InMoZr6 (R-3, rhombohedral) was studied in r2SCAN meta-GGA, where its reflectance (450 nm) equals 55 %, its reflectance (550 nm) equals 59 %, its reflectance (633 nm) equals 59 % and its reflectance (650 nm) equals 60 %.
Within r2SCAN meta-GGA, SrCa4Mg5 (P4/mmm) is found to have a reflectance (450 nm) of 59 %, a reflectance (550 nm) of 60 %, a reflectance (633 nm) of 57 % and a reflectance (650 nm) of 57 %.